{"compound": "trigonal SnGe₆Si", "space_group": "P3m1, #156", "system": "at 1 GPa", "method": "PET-MAD-S 1.6 (machine-learned potential)", "lowest optical phonon at the zone centre (negative if imaginary) [cm⁻¹]": 42.15}
{"compound": "monoclinic Pb₂SnF₈", "space_group": "C2/m, #12", "method": "MS2", "remark": "doubtful: it includes the strain energy of another functional's geometry", "formation energy [eV/atom]": -2.45}
{"compound": "Mg3Cu2In", "space_group": "P4/mmm", "system": "-0.75% biaxial strain in the (001) plane", "method": "DFT-r2SCAN", "remark": "doubtful: the k-mesh, or the interpolation on it, may be too coarse", "energy relative to the unstrained cell [meV/atom]": 0.713, "mean in-plane stress, positive in tension [GPa]": -0.983}
{"compound": "cubic MoNiAl₂", "space_group": "Fm3̄m, #225", "system": "+3% biaxial strain in the (001) plane", "method": "HSE03", "density of states within about 0.2 eV of the Fermi level [states/eV per atom]": 0.734, "mean Fermi velocity [10⁵ m/s]": 4.420, "mean in-plane stress, positive in tension [GPa]": 7.564}
{"compound": "CuAl5", "space_group": "C2/m", "method": "DFT-PBEsol", "volume [Å³/atom]": 15.3}
{"compound": "tetragonal In₂GaAl₂N₅", "space_group": "I4̄m2, #119", "method": "DFT-r2SCAN", "transverse speed of sound in a polycrystal [km/s]": 3.960, "elastic Debye temperature [K]": 566.0}
{"compound": "CsKOsO4", "space_group": "I-4", "method": "SCAN+rVV10", "mean electron effective mass [m_e]": 3.43}
{"compound": "cubic Co₃PtN", "space_group": "Pm3̄m, #221", "method": "DFT-PBEsol", "formation energy [eV/atom]": -0.08}
{"compound": "orthorhombic ScMoN₃", "space_group": "Ama2, #40", "method": "MACE-MPA-0 (machine-learned potential)", "volume [Å³/atom]": 13.3}
{"compound": "BSiAsN4", "space_group": "R3", "method": "MACE-MPA-0 (machine-learned potential)", "lowest optical phonon at the zone centre (negative if imaginary) [cm⁻¹]": 79.51}
{"compound": "LaAgIn5", "space_group": "P4/mmm", "method": "SevenNet-l3i5 (machine-learned potential)", "formation energy [eV/atom]": -0.31}
{"compound": "LaTiBiO6", "space_group": "P312", "system": "on the lattice of LaZrBiO6", "method": "DFT-PBEsol", "lowest optical phonon at the zone centre (negative if imaginary) [cm⁻¹]": 53.77}
{"compound": "trigonal Sn₂PtS₄Se₂", "space_group": "P3m1, #156", "method": "HSE06+D3(BJ)", "computed smallest direct gap [eV]": 2.138}
{"compound": "rhombohedral AuAlS₂", "space_group": "R3̄m, #166", "method": "SG4", "volume [Å³/atom]": 18.9}
{"compound": "TaW4Mo", "space_group": "Pm", "method": "DFT-r2SCAN", "density [g/cm³]": 17.36, "mean distance to the nearest neighbour [Å]": 2.734, "mean distance from Ta to its 8 nearest neighbours [Å]": 2.771}
{"compound": "monoclinic Ca₃Al₂As₄", "space_group": "C2/c, #15", "method": "DFT-PBEsol", "formation energy [eV/atom]": -0.96}